LDA gives WSSe (Se-W-S upward) sliding atop WSSe (S-W-Se upward) from AbA BcB to AbA CaC stacking (8 GPa pressure applied perpendicular to the layers, first letter is the lowest site, anion sites in capitals) (remark: the same calculation in r2SCAN+rVV10 missed its lab check) a shear domain wall width (Frenkel-Kontorova model) of 2.03 nm.